Formula	Symmetry	Case	expt.	Theory	Remark	Enthalpy of formation [eV per atom]
BaMgSeTe	#160	-	-	DFT (PBEsol)	-	-1.39
WNbS₂Se₂	#156	-	-	TPSS	doubtful: it includes the strain energy of another functional's geometry	-0.80
alpha-CsSnI₃	#221	-	-	DFT (r2SCAN)	-	-1.18
L21-TiNi₂Al	-	-	-	DFT (PBEsol)	-	-0.64
InSbTe3	Cc	-	-	SevenNet-l3i5 (machine-learned potential)	-	-0.15
TaW₂Mo₂C₅	#156	P3m1 order with 17% unlike pairs	-	PET-OMat-S (machine-learned potential)	-	-0.22
Bi2Ti2O7	Fd-3m	-	-	DFT (PBEsol)	-	-2.31
AgVOSe	Pmm2	-	-	DFT (PBEsol)	-	-0.78
SnPbSi14	P-42m	-	-	PET-OMat-S (machine-learned potential)	-	0.13
CuBeAs	#194	-	-	DFT (PBE)	-	0.19
SiGe	#8	-	-	PW91	doubtful: it includes the strain energy of another functional's geometry	0.02
CrFeAs2	Pmc21	-	-	DFT (PBEsol)	-	-0.25
PdNiSn2	P21/m	-	-	DFT (r2SCAN)	doubtful: it includes the strain energy of another functional's geometry	-0.32
AuAsS	Pnma	-	-	MACE-MPA-0 (machine-learned potential)	doubtful: it relaxed to a cell whose proportions differ from the given one's by over 8%	0.02
ScLaAl2O6	P-3m1	-	-	MACE-MPA-0 (machine-learned potential)	-	-3.25
MgCo₃O₄	#156	-	-	RPBE	doubtful: it includes the strain energy of another functional's geometry	-1.04
VRu₅Co₄	#123	-	-	PET-OMat-S (machine-learned potential)	-	0.19
Mn₅CuSb₂	#140	-	-	DFT (PBE)	-	0.19
RuCu	#187	-	-	rSCAN	-	0.33
SiC	#194	-	SiC (β, cubic, F-43m): formation enthalpy -65.3 kJ/mol (298 K)	DFT (r2SCAN)	doubtful	0.50
SnWS₂Se₂	#156	-	-	rev-vdW-DF2	-	-0.31
HfZr3C2N2	Pmm2	-	-	DFT (PBE)	doubtful: it includes the strain energy of another functional's geometry	-1.51
TiNi₂Au	#225	-	-	DFT (LDA)	doubtful: it includes the strain energy of another functional's geometry	-0.35
CaCu₂PbSe₄	#82	-	-	PBE+D3	-	-0.55